Calculated properties

Compound & Space group & Functional & Mean atomic volume [Å3/atom] \\
\hline
Pd4AgNa7Te7Se & Cm & r2SCAN+rVV10 & 25.5 \\
ZnRhYSi & I41/amd & DFT (r2SCAN) & 17.8 \\